Simulation summary

Crystal & Symmetry & Theory & Result \\
\hline
Mg2InGa3 & C2/c & r2SCAN & Ga–Ga nearest-neighbor distance 2.78 Å; shortest Mg–Ga bond length 2.90 Å; shortest In–Ga bond length 2.97 Å \\
Al2Ir3Mg & P4/mmm & r2SCAN & shortest Ir–Al bond length 2.55 Å; shortest Mg–Ir bond length 2.68 Å \\
Zr4IrPd & Cmmm & r2SCAN & shortest Zr–Ir bond length 2.86 Å; shortest Zr–Pd bond length 2.87 Å \\
InGeF3 & P21 & r2SCAN+rVV10 & shortest Ge–F bond length 1.84 Å; shortest In–F bond length 2.48 Å \\
Pu2I5 & C2/c & r2SCAN+U & shortest Pu–I bond length 3.18 Å \\
Sn2RbCsSb2 & P3m1 & r2SCAN+rVV10 & shortest Sn–Sb bond length 2.92 Å; shortest Rb–Sb bond length 3.64 Å; shortest Cs–Sb bond length 3.78 Å \\
Rb5O2Cl2 & C2/m & r2SCAN+rVV10 & shortest Rb–O bond length 2.69 Å; shortest Rb–Cl bond length 3.20 Å \\
CaAsF10B & Pnma & r2SCAN & shortest B–F bond length 1.39 Å; shortest As–F bond length 1.71 Å; shortest Ca–F bond length 2.31 Å \\
NbVCSe2 & P3m1 & r2SCAN+rVV10 & shortest V–C bond length 2.12 Å; shortest Nb–C bond length 2.22 Å; shortest V–Se bond length 2.51 Å; shortest Nb–Se bond length 2.61 Å \\
RhNiLaSi2 & P4/nmm & r2SCAN & shortest Ni–Si bond length 2.37 Å; shortest Rh–Si bond length 2.42 Å; shortest La–Si bond length 3.12 Å \\
Ga3Zn3Pd2Ir & P-62m & r2SCAN & shortest Ir–Ga bond length 2.54 Å; shortest Pd–Ga bond length 2.56 Å; shortest Pd–Zn bond length 2.69 Å \\
KMgI2Cl & P21/m & r2SCAN+rVV10 & shortest Mg–Cl bond length 2.36 Å; shortest Mg–I bond length 2.92 Å; shortest K–Cl bond length 3.00 Å \\
BiPt8La3 & R3m & r2SCAN & Pt–Pt nearest-neighbor distance 2.72 Å; shortest Pt–Bi bond length 2.95 Å; shortest La–Pt bond length 3.09 Å \\
Np3SrCs4O12 & Im-3m & r2SCAN & shortest Np–O bond length 1.91 Å; shortest Sr–O bond length 2.52 Å; shortest Cs–O bond length 3.13 Å \\
Ce3CBi & Pm-3m & r2SCAN & shortest Ce–C bond length 2.53 Å; shortest Ce–Bi bond length 3.58 Å \\
ZnRhCa2 & P21/m & r2SCAN & shortest Rh–Zn bond length 2.48 Å; shortest Ca–Zn bond length 3.02 Å \\